{"compound": "elementary step *SiCl3N(C(CH3)(NCH(CH3)2))(CH(CH3)2) → *SiCl3 + *iPr-amd on the Si termination of CoSi2(111)", "system": "iPr-amd: N,N'-diisopropylacetamidinate", "method": "rev-vdW-DF2", "remark": "a lower path, on which other bonds change too, may exist", "N-Si bond length in the transition state (breaking bond) [Å]": 2.08, "imaginary frequency of the transition state (magnitude, rigid slab) [cm^-1]": 46, "Q_ads^TS (Bader, net) [e]": -0.57, "zero-point energy correction to the forward activation energy [eV]": -0.05}
{"compound": "reaction SiN(CH3)2* + H* → HN(CH3)2* + Si* on Si/Ti-terminated C54-TiSi2(131) (axes a < b < c)", "method": "rev-vdW-DF2", "N-Si bond length in the transition state (breaking bond) [Å]": 3.39, "N-H bond length in the transition state (forming bond) [Å]": 1.54, "imaginary frequency of the transition state (magnitude, rigid slab) [cm^-1]": 1052, "Q_ads^TS (Bader, net) [e]": -0.57, "zero-point energy correction to the forward activation energy [eV]": -0.07}